First-principles data

Calculations on F on O's site next to Si on Ge's site in α-quartz GeO2 (P3121) (charge 0, spin 1/2, about C1 symmetry, nucleus: O with 2 Ge at 1.73 to 1.78 Å, 1.78 Å from the atom with the most spin) with r²SCAN on HSE06 geometries (remark: this charge is never the stable one) yield a ¹⁷O quadrupolar coupling constant CQ of -7.20 MHz and a Voronoi atomic spin population ρ of 0.092 electrons.
With PBEsol on HSE06 geometries, we obtain for the point defect W_Hf in ordered Hf₀.₅Zr₀.₅O₂ (#7) (polar orthorhombic phase, Hf and Zr in alternate (001) planes, charge -1, spin 3/2, about C1 symmetry, nucleus: O with 1 Zr at 2.11 Å, 1 Hf at 2.12 Å and 1 W at 2.13 Å, 2.13 Å from the atom with the most spin) (remark: the sign means little, as η is near 1) a ¹⁷O quadrupolar coupling constant CQ of 1.89 MHz.
With r²SCAN on HSE06 geometries, we obtain for the Sc_Hf–La_Hf pair in monoclinic hafnia (#14) (charge -1, spin 1/2, about C1 symmetry, nucleus: O with 1 O at 2.11 Å, 3 Hf at 2.16 to 2.18 Å and 1 Sc at 2.63 Å, 2.11 Å from the atom with the most spin) (remark: this charge is never the stable one) a ¹⁷O quadrupolar coupling constant CQ of -6.34 MHz and a Voronoi atomic spin population ρ of 0.440 electrons.
With r²SCAN on HSE06 geometries, we obtain for the S_N–O_N pair in cubic boron nitride (charge +1, spin 1/2, about Cs symmetry, nucleus: O with 3 B at 1.54 to 1.55 Å, part of the defect, 2.11 Å from the atom with the most spin) (remark: this charge is never the stable one) a ¹⁷O quadrupolar coupling constant CQ of 6.96 MHz and a Voronoi atomic spin population ρ of 0.076 electrons.
Calculations on the N_O–Hf_Al pair in α-aluminum oxide (#167) (charge +1, spin 1/2, about C1 symmetry, nucleus: O with 4 Al at 1.87 to 2.01 Å, 2.73 Å from the atom with the most spin) with r²SCAN on HSE06 geometries yield a ¹⁷O quadrupolar coupling constant CQ of 2.15 MHz and a Voronoi atomic spin population ρ of 0.021 electrons.
With r²SCAN on HSE06 geometries, we obtain for the Ta_Zr–Ge_Zr pair in baddeleyite (zirconium dioxide) (charge 0, spin 1/2, about C1 symmetry, nucleus: O with 3 Zr at 2.10 to 2.22 Å, 2.42 Å from the atom with the most spin) (remark: this charge is never the stable one) a ¹⁷O quadrupolar coupling constant CQ of -1.04 MHz and a Voronoi atomic spin population ρ of 0.064 electrons.
With r²SCAN on HSE06 geometries, we obtain for the point defect Fe_Ga in β-gallium(III) oxide (charge -1, spin 2, on the Ga site with 6 O at a mean 2.00 Å, about Cs symmetry, nucleus: O with 3 Ga at 1.84 to 2.04 Å and 1 Fe at 2.10 Å, 2.1 Å from the atom with the most spin, mean of 3 alike) (remark: the sign means little, as η is near 1) a ¹⁷O quadrupolar coupling constant CQ of 3.19 MHz.
With r²SCAN on HSE06 geometries, we obtain for the S_O–Ge_Si pair in alpha-quartz silicon dioxide (charge -1, spin 1/2, about C1 symmetry, nucleus: O with 2 Si at 1.61 Å, 3.42 Å from the atom with the most spin) (remark: a lower, rearranged state exists) a ¹⁷O quadrupolar coupling constant CQ of -5.25 MHz and a Voronoi atomic spin population ρ of 0.016 electrons.
Calculations on the V_Mg–Al_Mg pair in rock-salt magnesia (charge +1, spin 1, about C2v symmetry, nucleus: O with 6 Mg at 2.08 to 2.14 Å, 2.95 Å from the atom with the most spin, mean of 4 alike) with r²SCAN on HSE06 geometries yield a ¹⁷O quadrupolar coupling constant CQ of -0.68 MHz and a Voronoi atomic spin population ρ of 0.033 electrons.
Calculations on N on O's site next to a vacancy of Y in cubic Y2O3 (Ia-3) (charge 0, spin 1, on the Y site with 6 O at a mean 2.28 Å, about C1 symmetry, nucleus: O with 1 N at 1.26 Å and 2 Y at 2.61 to 2.63 Å, 1.26 Å from the atom with the most spin) with r²SCAN on HSE06 geometries yield a ¹⁷O quadrupolar coupling constant CQ of -8.06 MHz and a Voronoi atomic spin population ρ of 0.549 electrons.
Calculations on the Mg_Ti–Mg_Ti pair in rutile (titania) (charge -1, spin 1/2, about C1 symmetry, nucleus: O with 3 Ti at 1.91 to 2.05 Å, 2.94 Å from the atom with the most spin) with r²SCAN on HSE06 geometries (remark: this charge is never the stable one) yield a ¹⁷O quadrupolar coupling constant CQ of 1.64 MHz and a Voronoi atomic spin population ρ of 0.036 electrons.
Calculations on the Y_Zr–N_O pair in zircon-type ZrSiO₄ (charge 0, spin 1, about Cs symmetry, nucleus: O with 1 Si at 1.60 Å and 2 Zr at 2.14 to 2.28 Å, 2.7 Å from the atom with the most spin, mean of 2 alike) with PBEsol on HSE06 geometries (remark: the sign means little, as η is near 1) yield a ¹⁷O quadrupolar coupling constant CQ of -2.02 MHz.
With HSE06, we obtain for the point defect Rh_Sn in rutile stannic oxide (#136) (charge +1, spin 1, about D2h symmetry, nucleus: O with 1 Rh at 1.96 Å and 2 Sn at 2.10 to 2.13 Å, 1.96 Å from the atom with the most spin, mean of 4 alike) (remark: the sign means little, as η is near 1) a ¹⁷O quadrupolar coupling constant CQ of 5.38 MHz and a nuclear quadrupole coupling asymmetry η of 0.91.
With r²SCAN on HSE06 geometries, we obtain for the V_Si–Ti_Hf pair in hafnon (hafnium orthosilicate) (charge -3, spin 1/2, about Cs symmetry, nucleus: O with 2 Hf at 1.92 to 1.97 Å, 2.6 Å from the atom with the most spin) a ¹⁷O quadrupolar coupling constant CQ of 1.99 MHz and a Voronoi atomic spin population ρ of 0.024 electrons.